Simulation summary

- amorphous InGaZnO4 (cooled at 270 K/ps), In atom (neighbours O at 2.06, 2.07, 2.09 and 2.09 Å; nearest metal In at 3.40 Å; 3.56 Å from the defect) at an O vacancy holding one H (charge 0; as H on metal; the missing O was bonded to 2 In, 1 Ga and 1 Zn; nearest metals In at 2.1 Å, Zn at 2.2 Å, In at 2.3 Å, Ga at 3.2 Å and Ga at 3.4 Å): r2SCAN (remark: not checked against measurements; a learned potential made the glass; it may ionize in a larger cell; this method's Ga and In couplings were 30 to 70% too small in two measured radicals; the isotropic part lacks core polarization; this form is never the stable one in HSE06) ¹¹⁵In Fermi contact hyperfine coupling 101 MHz, principal value of A(¹¹⁵In) with the smallest magnitude 100 MHz, middle eigenvalue of the In-115 hyperfine matrix (ordered by magnitude) 101 MHz, largest-magnitude principal value of the ¹¹⁵In hyperfine tensor 103 MHz